First-principles data

With r2SCAN shifted to the HSE06 gap, we obtain for ZnBi$_4$O$_9$ (space group P2/c) a zero-frequency electronic refractive index of 2.38, an ε$_∞$ of 5.68, a refractive index at 589 nm of 2.63, an optical anisotropy Δn in the long-wavelength limit of 0.095, an optical anisotropy Δn (589 nm) of 0.170 and a direct absorption onset at α = 1 μm⁻¹ of 2.39 eV. Calculations on Sr$_4$N$_2$IF (space group R-3m) with r2SCAN shifted to the HSE06 gap yield a zero-frequency electronic refractive index of 2.16, an ε$_∞$ of 4.66, a refractive index at 589 nm of 2.30, an optical anisotropy Δn in the long-wavelength limit of 0.046, an optical anisotropy Δn (589 nm) of 0.045 and a direct absorption onset at α = 1 μm⁻¹ of 2.72 eV. With r2SCAN shifted to the HSE06 gap, we obtain for HfZnMgO$_4$ (space group Imma) a zero-frequency electronic refractive index of 1.89, an ε$_∞$ of 3.57, a refractive index at 589 nm of 1.92, an optical anisotropy Δn in the long-wavelength limit of 0.070, an optical anisotropy Δn (589 nm) of 0.074 and a reciprocal dispersive power of 44. Calculations on K$_4$UO$_{10}$P$_2$ (space group P4$_2$/nmc) with r2SCAN shifted to the HSE06 gap yield a zero-frequency electronic refractive index of 1.62, an ε$_∞$ of 2.63, a refractive index at 589 nm of 1.64, an optical anisotropy Δn in the long-wavelength limit of 0.043, an optical anisotropy Δn (589 nm) of 0.036 and a reciprocal dispersive power of 40. With r2SCAN shifted to the HSE06 gap, we obtain for Rb$_2$Sb$_2$OF$_{10}$ (space group P2$_1$/c) a zero-frequency electronic refractive index of 1.45, an ε$_∞$ of 2.10, a refractive index at 589 nm of 1.46, an optical anisotropy Δn in the long-wavelength limit of 0.009, an optical anisotropy Δn (589 nm) of 0.010 and a reciprocal dispersive power of 80. With r2SCAN shifted to the HSE06 gap, we obtain for beta-MoAg$_2$O$_4$ a zero-frequency electronic refractive index of 2.19, an ε$_∞$ of 4.81, a refractive index at 589 nm of 2.27, a reciprocal dispersive power of 20, a direct absorption onset at α = 1 μm⁻¹ of 4.04 eV and a calculated absorption onset energy minus bandgap of 0.45 eV. With r2SCAN+rVV10 shifted to the HSE06 gap, we obtain for AuAsTe (space group Pca2$_1$) a zero-frequency electronic refractive index of 4.34, an ε$_∞$ of 18.9, a refractive index at 589 nm of 4.76, an optical anisotropy Δn in the long-wavelength limit of 1.184, an optical anisotropy Δn (589 nm) of 1.786 and a direct absorption onset at α = 1 μm⁻¹ of 1.00 eV. Calculations on TaRbSiS$_5$ (space group P-1) with r2SCAN+rVV10 shifted to the HSE06 gap yield a zero-frequency electronic refractive index of 2.62, an ε$_∞$ of 6.88, a refractive index at 589 nm of 2.67, an optical anisotropy Δn in the long-wavelength limit of 0.652, an optical anisotropy Δn (589 nm) of 0.200 and a direct absorption onset at α = 1 μm⁻¹ of 1.58 eV. Calculations on RbAcNb2O7 (space group P4/mmm) with r2SCAN shifted to the HSE06 gap yield a zero-frequency electronic refractive index of 2.00, an ε$_∞$ of 4.00, a refractive index at 589 nm of 2.05, an optical anisotropy Δn in the long-wavelength limit of 0.038, an optical anisotropy Δn (589 nm) of 0.032 and a reciprocal dispersive power of 31. Calculations on ScCeNaCl$_6$ (space group C2/c) with r2SCAN+U shifted to the HSE06 gap yield a zero-frequency electronic refractive index of 1.89, an ε$_∞$ of 3.59, a refractive index at 589 nm of 1.74, an optical anisotropy Δn in the long-wavelength limit of 0.444, an optical anisotropy Δn (589 nm) of 0.083 and a direct absorption onset at α = 1 μm⁻¹ of 1.50 eV. With r2SCAN+U shifted to the HSE06 gap, we obtain for Ni$_2$GeO$_4$ (space group Fd-3m) a zero-frequency electronic refractive index of 1.99, an ε$_∞$ of 3.94, a refractive index at 589 nm of 2.03, a reciprocal dispersive power of 34, a direct absorption onset at α = 1 μm⁻¹ of 4.79 eV and a calculated absorption onset energy minus bandgap of 0.89 eV. With r2SCAN shifted to the HSE06 gap, we obtain for SrGaO$_4$B (space group Pbam) a zero-frequency electronic refractive index of 1.61, an ε$_∞$ of 2.60, a refractive index at 589 nm of 1.63, an optical anisotropy Δn in the long-wavelength limit of 0.036, an optical anisotropy Δn (589 nm) of 0.038 and a reciprocal dispersive power of 58. Calculations on Cd$_2$CuNaF$_8$ (space group Cmmm) with r2SCAN shifted to the HSE06 gap yield a zero-frequency electronic refractive index of 1.62, an ε$_∞$ of 2.64, a refractive index at 589 nm of 1.68, an optical anisotropy Δn in the long-wavelength limit of 0.022, an optical anisotropy Δn (589 nm) of 0.035 and a reciprocal dispersive power of 12. Calculations on ErVO4 (space group I41/amd) with r2SCAN shifted to the HSE06 gap yield a zero-frequency electronic refractive index of 2.04, an ε$_∞$ of 4.16, a refractive index at 589 nm of 2.09, an optical anisotropy Δn in the long-wavelength limit of 0.171, an optical anisotropy Δn (589 nm) of 0.186 and a reciprocal dispersive power of 28. Calculations on Np$_2$LiK$_3$O$_6$ (space group C2/m) with r2SCAN shifted to the HSE06 gap yield a zero-frequency electronic refractive index of 1.84, an ε$_∞$ of 3.39, a refractive index at 589 nm of 1.88, an optical anisotropy Δn in the long-wavelength limit of 0.119, an optical anisotropy Δn (589 nm) of 0.149 and a reciprocal dispersive power of 24. With r2SCAN shifted to the HSE06 gap, we obtain for ReMg$_3$H$_7$ (space group P6$_3$/mmc) a zero-frequency electronic refractive index of 2.16, an ε$_∞$ of 4.65, a refractive index at 589 nm of 2.23, an optical anisotropy Δn in the long-wavelength limit of 0.034, an optical anisotropy Δn (589 nm) of 0.048 and a reciprocal dispersive power of 21. With r2SCAN+U shifted to the HSE06 gap, we obtain for FeMnP$_4$O$_{12}$ (space group C2/c) a zero-frequency electronic refractive index of 1.64, an ε$_∞$ of 2.68, a refractive index at 589 nm of 1.65, an optical anisotropy Δn in the long-wavelength limit of 0.028, an optical anisotropy Δn (589 nm) of 0.029 and a reciprocal dispersive power of 65. With r2SCAN+rVV10 shifted to the HSE06 gap, we obtain for Tm$_2$ErK$_3$Se$_6$ (space group C2/m) a zero-frequency electronic refractive index of 2.27, an ε$_∞$ of 5.15, a refractive index at 589 nm of 2.40, an optical anisotropy Δn in the long-wavelength limit of 0.116, an optical anisotropy Δn (589 nm) of 0.158 and a reciprocal dispersive power of 12. Calculations on C$_4$H$_4$O$_2$ (space group P-1) with r2SCAN+rVV10 shifted to the HSE06 gap yield a zero-frequency electronic refractive index of 1.70, an ε$_∞$ of 2.88, a refractive index at 589 nm of 1.73, an optical anisotropy Δn in the long-wavelength limit of 0.553, an optical anisotropy Δn (589 nm) of 0.607 and a reciprocal dispersive power of 29. With r2SCAN+rVV10 shifted to the HSE06 gap, we obtain for KNbH2Cl8 (space group P-1) a zero-frequency electronic refractive index of 1.91, an ε$_∞$ of 3.63, a refractive index at 589 nm of 2.00, an optical anisotropy Δn in the long-wavelength limit of 0.096, an optical anisotropy Δn (589 nm) of 0.113 and a reciprocal dispersive power of 11. With r2SCAN shifted to the HSE06 gap, we obtain for Mg$_3$Mo$_2$O$_{10}$H$_2$ (space group P2$_1$/c) a zero-frequency electronic refractive index of 1.83, an ε$_∞$ of 3.36, a refractive index at 589 nm of 1.87, an optical anisotropy Δn in the long-wavelength limit of 0.029, an optical anisotropy Δn (589 nm) of 0.032 and a reciprocal dispersive power of 33. With r2SCAN+U+rVV10 shifted to the HSE06 gap, we obtain for Mn$_2$HgRb$_3$Cl$_9$ (space group P-3m1) a zero-frequency electronic refractive index of 1.82, an ε$_∞$ of 3.32, a refractive index at 589 nm of 1.88, an optical anisotropy Δn in the long-wavelength limit of 0.005, an optical anisotropy Δn (589 nm) of 0.015 and a reciprocal dispersive power of 16. Calculations on CaAtCl (space group C2/m) with r2SCAN shifted to the HSE06 gap+SOC yield a zero-frequency electronic refractive index of 1.93, an ε$_∞$ of 3.73, a refractive index at 589 nm of 2.00, an optical anisotropy Δn in the long-wavelength limit of 0.029, an optical anisotropy Δn (589 nm) of 0.038 and a reciprocal dispersive power of 19. With r2SCAN shifted to the HSE06 gap, we obtain for Ba2In2O5 (space group C2/m) a zero-frequency electronic refractive index of 1.96, an ε$_∞$ of 3.83, a refractive index at 589 nm of 2.01, an optical anisotropy Δn in the long-wavelength limit of 0.081, an optical anisotropy Δn (589 nm) of 0.090 and a reciprocal dispersive power of 22.